Computed values

DFT (r2SCAN) predicts that Cu at the Σ9 (114)[1-10] symmetric tilt grain boundary in fcc Ir (substituting on the most open Ir site, one solute atom per 1.25 nm²) (remark: this method missed its lab check) has a segregation energy from substitutional solution in bulk iridium (negative when the solute is bound) of -0.25 eV.